Simulation summary

| Compound | Space group | Case | Functional | Remark | Result | observed |
|---|---|---|---|---|---|---|
| ordered Hf0.75Ti0.25O2 | I-42m | neutral v_Hf (8-fold site), calculated in a cell of 24 atoms | PBEsol | - | largest atomic spin magnetic moment 0.425 μ_B | - |
| Hf3S3Te2Se | P31m | atomically thin sheet, 1L nanosheet | LDA | doubtful | valence band maximum below the vacuum level 5.10 eV | - |
| (11-20) wurtzite AlAs surface | - | film 6.0 angstroms in thickness | r²SCAN+D3(BJ) | - | valence band maximum below the vacuum level 5.70 eV | AlAs (F-43m): ionisation energy 6 eV |
| wurtzite Si0.5Ge0.5 | P63mc | - | SevenNet-l3i5 (machine-learned potential) | - | average volume per atom 21.9 Å³ per atom | - |
| In4TeSeS2 | Pm | sheet, 2 layers | r²SCAN+D3(BJ) | - | average electron effective mass 0.21 m_e | - |
| (110) chalcopyrite BeSiAs2 surface | - | film 3.8 angstroms in thickness | LAK | - | electron affinity χ 4.24 eV | - |
| SrCaPBr | - | (110)-oriented film, roughly 9 angstroms thick, using the ordered phase's crystallographic axes | r2SCAN | - | electron affinity χ 2.51 eV | - |
| (11-20) Si2CGe surface | R3m | film 8.3 angstroms in thickness | revPBE+D3(BJ) | - | DOS within ~0.2 eV of E_F 0.286 states/eV per atom | - |
| (11-20) CoNiSi4 surface | R-3m | film 3.8 angstroms in thickness | PBE | - | WF 4.65 eV | - |
| ζ-Nb4C3 | - | neutral v_Nb (3-fold site), calculated in a cell of 28 atoms | r2SCAN | - | DOS within ~0.4 eV of E_F 0.366 states/eV per atom | - |
| MoNbS2Se2 | P3m1 | neutral Nb_Mo, 24-site supercell, all Δμ = 0 relative to the elemental phases | PBEsol+D3(BJ)-ATM+SOC | doubtful: it includes the strain energy of another functional's geometry | formation energy E_f -0.65 eV | - |
| HfTaNbC3 | I4mm | - | PBE | - | lattice parameter a 3.206 Å; lattice parameter c 13.59 Å | - |
| 3R-MoS2 | - | atomically thin sheet, number of layers: 3 | PET-OMat-S+D3(BJ) (machine-learned potential) | - | cleaving energy 0.50 J m-2 | - |
| HfSe2 | - | P_Se in a sheet, 5.56% P doping | PBE | - | WF 5.37 eV | - |
| (10-10) MnBi surface | P63/mmc | film 14.6 angstroms in thickness | PET-OMat-S (machine-learned potential) | - | surface energy γ 0.64 J m-2 | - |
| Mo3NbS4Se4 | P3m1 | I_Se (site 1 of 4), on 1 of 12 sublattice sites | PBE+D3(BJ) | - | lattice parameter a 3.257 Å; lattice parameter c 24.58 Å; average distance from the impurity site to the 3 nearest atoms 2.749 Å; volume change per atom 0.410 % | - |